Computed values

crystal & symmetry & case & functional & remark & result \\
\hline
rhombohedral Bi & R3̄m, #166 & - & DFT (PBE) & doubtful & electronic DOS in a window of about ±0.4 eV centered on the Fermi energy 0.201 states/eV per atom \\
vacancy-ordered double perovskite Cl₆Cs₂Sn & - & (110) in-plane biaxial strain of -1% & DFT (PBE) & - & electron band mass 0.67 m_0 \\